| formula | space group | functional | result |
|---|---|---|---|
| Ta4MnFe3 | P4/mmm | r²SCAN | 5d orbital population per Ta atom (occupied states) 4.0; occupied Ta 5d band center relative to the Fermi level -2.84 eV; 3d orbital population per Mn atom (occupied states) 6.0; occupied Mn 3d band center relative to the Fermi level -1.98 eV; 3d orbital population per Fe atom (occupied states) 6.8; occupied Fe 3d band center relative to the Fermi level -2.19 eV |
| YbAuAl | Pnma | r²SCAN | 5d orbital population per Yb atom (occupied states) 1.9; occupied Yb 5d band center relative to the Fermi level -3.34 eV; 4f orbital population per Yb atom (occupied states) 13.7; occupied Yb 4f band center relative to the Fermi level -0.33 eV; 5d orbital population per Au atom (occupied states) 9.5; occupied Au 5d band center relative to the Fermi level -5.49 eV |
| Y3O2(SeO3)2Cl | Pnma | r²SCAN | 4d orbital population per Y atom (occupied states) 1.2; centroid of the occupied Y 4d PDOS (E_VBM = 0) -2.51 eV; 4p orbital population per Se atom (occupied states) 2.1; centroid of the occupied Se 4p PDOS (E_VBM = 0) -4.79 eV; 3p orbital population per Cl atom (occupied states) 5.5; centroid of the occupied Cl 3p PDOS (E_VBM = 0) -1.73 eV |
| CdZnSeS | P3m1 | r²SCAN | 4d orbital population per Cd atom (occupied states) 10; centroid of the occupied Cd 4d PDOS (E_VBM = 0) -8.09 eV; 3d orbital population per Zn atom (occupied states) 10; centroid of the occupied Zn 3d PDOS (E_VBM = 0) -6.68 eV; 4p orbital population per Se atom (occupied states) 5.2; centroid of the occupied Se 4p PDOS (E_VBM = 0) -2.21 eV |
| C20H16F8I4O4 | P-1 | r2SCAN+rVV10 | 5p orbital population per I atom (occupied states) 4.8; centroid of the occupied I 5p PDOS (E_VBM = 0) -1.53 eV; 2p orbital population per F atom (occupied states) 5.2; centroid of the occupied F 2p PDOS (E_VBM = 0) -6.46 eV |
| dibismuth trisulfate (Bi2(SO4)3) | P2_1/c | r²SCAN | 2p orbital population per O atom (occupied states) 4.9; centroid of the occupied O 2p PDOS (E_VBM = 0) -3.02 eV |
| Ag2SnTeO6 | C2/m | r²SCAN | 5s orbital population per Te atom (occupied states) 0.7; centroid of the occupied Te 5s PDOS (E_VBM = 0) -10.75 eV; 5p orbital population per Te atom (occupied states) 1.3; centroid of the occupied Te 5p PDOS (E_VBM = 0) -6.69 eV; 2p orbital population per O atom (occupied states) 5.1; centroid of the occupied O 2p PDOS (E_VBM = 0) -3.52 eV |
| ScCr2C2 | Fddd | r²SCAN | 3d orbital population per Sc atom (occupied states) 1.8; occupied Sc 3d band center relative to the Fermi level -2.77 eV; 3d orbital population per Cr atom (occupied states) 5.1; occupied Cr 3d band center relative to the Fermi level -2.85 eV; 2p orbital population per C atom (occupied states) 3.3; occupied C 2p band center relative to the Fermi level -4.29 eV |
| NaCuPuTeSe2 | P2_1/m | r2SCAN+rVV10 | 3d orbital population per Cu atom (occupied states) 9.7; occupied Cu 3d band center relative to the Fermi level -2.37 eV; 6d orbital population per Pu atom (occupied states) 2.4; 5f orbital population per Pu atom (occupied states) 5.2; occupied Pu 5f band center relative to the Fermi level -1.39 eV; 5s orbital population per Te atom (occupied states) 1.8 |
| La2Pd4ZnGa3 | P-4m2 | r²SCAN | 5d orbital population per La atom (occupied states) 2.0; occupied La 5d band center relative to the Fermi level -2.44 eV; 4f orbital population per La atom (occupied states) 0.2; occupied La 4f band center relative to the Fermi level -1.87 eV; 4d orbital population per Pd atom (occupied states) 9.3; occupied Pd 4d band center relative to the Fermi level -3.41 eV |
| Sc3FeGa3Ge2 | P-62m | r²SCAN | 3d orbital population per Sc atom (occupied states) 1.9; occupied Sc 3d band center relative to the Fermi level -2.13 eV; 3d orbital population per Fe atom (occupied states) 6.9; occupied Fe 3d band center relative to the Fermi level -1.61 eV; 4s orbital population per Ga atom (occupied states) 1.1; occupied Ga 4s band center relative to the Fermi level -6.96 eV |
| FeNi2Au | Pmmm | r²SCAN | 3d orbital population per Fe atom (occupied states) 6.6; occupied Fe 3d band center relative to the Fermi level -3.65 eV; 3d orbital population per Ni atom (occupied states) 8.8; occupied Ni 3d band center relative to the Fermi level -2.16 eV; 5d orbital population per Au atom (occupied states) 9.7; occupied Au 5d band center relative to the Fermi level -5.00 eV |
| LaBiS3 | P2_1/m | r2SCAN+rVV10 | 3p orbital population per S atom (occupied states) 4.7; centroid of the occupied S 3p PDOS (E_VBM = 0) -2.17 eV |
| SrCa2SnN | P4/mmm | r2SCAN+rVV10 | 5s orbital population per Sn atom (occupied states) 1.7; occupied Sn 5s band center relative to the Fermi level -6.38 eV; 5p orbital population per Sn atom (occupied states) 4.0; occupied Sn 5p band center relative to the Fermi level -0.80 eV; 2p orbital population per N atom (occupied states) 4.9; occupied N 2p band center relative to the Fermi level -1.17 eV |
| CrFeNi2 | P4/mmm | r²SCAN | 3d orbital population per Cr atom (occupied states) 5.1; occupied Cr 3d band center relative to the Fermi level -2.77 eV; 3d orbital population per Fe atom (occupied states) 6.6; occupied Fe 3d band center relative to the Fermi level -3.73 eV; 3d orbital population per Ni atom (occupied states) 8.9; occupied Ni 3d band center relative to the Fermi level -2.38 eV |
| NaCl-type neptunium monotelluride | - | r2SCAN+rVV10 | 6d orbital population per Np atom (occupied states) 2.3; 5f orbital population per Np atom (occupied states) 4.3; occupied Np 5f band center relative to the Fermi level -1.33 eV; 5s orbital population per Te atom (occupied states) 1.5; occupied Te 5s band center relative to the Fermi level -12.34 eV; 5p orbital population per Te atom (occupied states) 4.2 |